Calculated properties

At the DFT-HSE06 level, barium hexafluorohafnate (BaHfF6) (Cmme, #67) shows a calculated minimum direct band gap of 9.49 eV, a mass density of 5.92 g/cm3 and an E_compound − E_competing phases of -3 meV atom⁻¹.

At the DFT-HSE06 level, YInSe2 (R-3m) shows a calculated minimum direct band gap of 2.13 eV, a mass density of 5.24 g/cm3 and an E_compound − E_competing phases of 36 meV atom⁻¹.